Simulation summary

Crystal	Symmetry	System	Functional	Result	observed
NaReN2	P21/m	-	DFT (r2SCAN)	net magnetic moment 0.00 μB per atom	-
GaO (0001) surface	R$\bar{3}$m	-	r2SCAN+rVV10	semilocal ionisation energy 6.63 eV; semilocal electron affinity 5.46 eV	-
CuAlSi$_{2}$As$_{4}$	I$\bar{4}$	-	DFT (r2SCAN)	volume 21.0 Å³ per atom	-
Tl$_{2}$MgTe$_{2}$	Ibam	-	r2SCAN+rVV10	net magnetic moment 0.00 μB per atom	-
Ba$_{2}$Y$_{3}$Ge$_{4}$	Pnma	-	DFT (r2SCAN)	formation energy -0.85 eV per atom	-
Na$_{2}$USiO$_{6}$	P4$_{2}$/m	-	DFT (r2SCAN)	formation energy -2.89 eV per atom	-
Au2ScInO4	R-3m	-	hybrid DFT (HSE06)	computed band gap 1.42 eV	-
Sr11P6O2	P-4m2	(110) surface	DFT (r2SCAN)	surface energy 0.66 J/m²	-
SrBi$_{2}$O$_{4}$	I4/mmm	-	r2SCANh	formation energy -1.75 eV per atom	-
BaGe$_{2}$O$_{5}$	Cmce	-	hybrid DFT (HSE06)	computed band gap 3.97 eV	-
Ti$_{3}$Si	P4$_{2}$/n	-	DFT (r2SCAN)	formation energy -0.53 eV per atom	-
Cd$_{2}$Zn$_{2}$PS$_{2}$Br	P2$_{1}$	-	r2SCANh	computed least direct gap 1.73 eV; density 4.56 g/cm³; energy above competing phases 68 meV/atom	-
Y2MnIr5B2	P4/mbm	-	DFT (r2SCAN)	shear modulus 84 GPa; Young's modulus 223 GPa	-
KBa$_{4}$Ca(BO$_{3}$)$_{3}$Te	I4/mcm	-	DFT (r2SCAN)	bulk modulus 54 GPa	-
V$_{3}$(PO$_{4}$)$_{2}$	P2$_{1}$/c	ion: Cu, by: interstitial, directions: 1	a learned potential (on structures that it relaxed and DFT didn't)	migration barrier for interstitial Cu along the easiest path, by a learned potential 2.50 eV	-
GaSnSbSiS$_{6}$	P$\bar{1}$	-	optB86b-vdW	computed band gap 1.31 eV	-
Ti(CO3)2	P21/c	-	DFT (r2SCAN)	shear modulus 26 GPa; Young's modulus 60 GPa	-
Ba2MnO3	C2/c	-	r2SCAN+U	largest atomic moment 3.85 μB; magnetisation 0.00 T; lead of parallel spins over the best other order -91 meV per magnetic atom	-
LiTa2N3	Pmmn	-	DFT (r2SCAN)	elongation of the equilibrium shape 1.07; flatness of the equilibrium shape 1.08; share of the equilibrium shape on its main form of face 34 %; mean surface energy of the equilibrium shape 1.95 J/m²; formation energy of a 5 nm particle -1.189 eV per atom; sphericity of the equilibrium shape 0.93	-
ScRhV$_{2}$O$_{8}$	C2/m	-	r2SCAN+U	bulk modulus 98 GPa	-
FeCo$_{2}$Si$_{3}$	Pnma	-	DFT (r2SCAN)	bulk modulus 181 GPa	-
CuHgSeBr	Pmma	-	HSE06+D3	computed least direct gap 2.00 eV; computed band gap with spin-orbit coupling 2.00 eV; density 7.04 g/cm³; energy above competing phases 12 meV/atom	CuHgSeBr (orthorhombic): density 6.9 g/cm³ (X-ray density from lattice parameters, X-ray diffraction)
In3SbS6	P21/m	-	r2SCAN+rVV10	density 4.76 g/cm³; energy above competing phases 32 meV/atom; cohesive energy 3.55 eV/atom	-
Mg23CdN16	P1	-	r2SCANh	computed least direct gap 2.59 eV; density 3.02 g/cm³	-